Al3Ti (I4/mmm), D0_22 structure by RPBE on rescaled r2SCAN geometries (remark: not checked against measurements) => ballistic conductance per cross-sectional area of the bulk crystal for [1-10] transport at 300 K 0.479 ×10¹⁵ S/m²
InGaZnO4 (P2/m), Cr_Ga, Ga and Zn ordered in rows, charge +1, spin 1, about Cs symmetry, nucleus: In with 6 O at 2.14 to 2.23 Å, 3.61 Å from the atom with the most spin, mean of 2 alike by r2SCAN on HSE06 geometries (remark: the sign means little, as η is near 1) => e²Qq/h of ¹¹⁵In 143 MHz
glassy Ga2O3, Ga atom (bonded to 5 O at 1.85 to 2.15 Å) (the lower in coupling of 2 such), quenched sample no. 2, free of defects by HSE06 on r2SCAN geometries (remark: such values missed their lab check; a learned potential made the glass) => C_Q(⁷¹Ga) -21.8 MHz
monoclinic HfO2 (P2_1/c), Mo_i, charge +1, spin 1/2, about C1 symmetry, nucleus: Mo with 6 O at 2.10 to 2.23 Å and 3 Hf at 2.58 to 2.70 Å, part of the defect and with the most spin by HSE (remark: transition-metal guests' couplings missed their lab check; the orbital term is left out, and may be large) => isotropic ⁹⁵Mo hyperfine coupling a -32.0 MHz, axial ⁹⁵Mo hyperfine coupling b (A∥ = a + 2b) -19.9 MHz